First-principles data

Q: What does PBE+D3(BJ) give for ordered MoSe₁.₅Te₀.₅ [P3m1, trigonal] (under biaxial strain of +1.2% in the (0001) plane) (remark: doubtful)?
A: The low-frequency dielectric constant is 16.5.

Task: estimate the DFT-PBEsol result for Cs2SeBr6 [Fm-3m] (+0.5% biaxial strain in the (001) plane).
Answer: low-frequency dielectric constant 8.2

Task: estimate the DFT-PBE result for Sr2TlAsI2 [P-6m2] (remark: doubtful).
Answer: low-frequency dielectric constant 15.4

Task: estimate the DFT-PBE result for MgSiO₃ [R3c, rhombohedral] (under biaxial strain of -1.2% in the (0001) plane).
Answer: low-frequency dielectric constant 12.9
Experimentally, unstrained MgSiO3 (phase not stated) has a static permittivity of 6 (ceramic, at 1 MHz).